Computed values

Li2SrGe2 (I4/mmm) by DFT (r2SCAN) => net magnetization 0.00 μB per atom
Zr4CuP5 (P-3m1) by DFT (r2SCAN) => modulus of rigidity 57 GPa, Young's modulus 149 GPa
La3 Sb1 Se3 (Pnma, orthorhombic) by HSEsol => net magnetization 0.00 μB per atom
alpha-quartz SiO2 (P3221) by DFT (r2SCAN) => modulus of rigidity 44.2 GPa, Young's modulus 96 GPa [expt.: shear modulus = 45 GPa (quartz, isotropic polycrystalline average), Young's modulus = 76 GPa (quartz, single crystal, whisker, along whisker axis)]
Co1 K1 S2 (P2_1/c, monoclinic) by DFT (r2SCAN) => net magnetization 0.00 μB per atom
Ba2La2CoTe2O12 (R-3) by r2SCAN+U => calculated minimum direct band gap 3.23 eV
LiOH·H2O (Pmn2_1, orthorhombic) by hybrid DFT (HSE06) => calculated band gap E_g 6.88 eV
Br2 Pt2 S1 (Pmmm, orthorhombic) by r2SCAN+rVV10 => net magnetization 0.00 μB per atom
H6 Mg1 Y4 (I4/mmm, tetragonal) by DFT (r2SCAN) => mean atomic volume 14.7 Å³/atom
Au1 Ga1 Ti1 (F-43m, cubic) by hybrid DFT (HSE06) => calculated band gap E_g 0.97 eV
ilmenite-type sodium manganese trichloride by PBE0 => electronic band gap at the PBE0 level 6.11 eV
YNi4Hg (F-43m) by DFT (r2SCAN) => mean atomic volume 14.2 Å³/atom